Calculated properties

2H delafossite copper(I) aluminate by PBE+U (remark: doubtful: it includes the strain energy of another functional's geometry) => energy per atom referenced to the P3m1 structure -402.3 meV atom⁻¹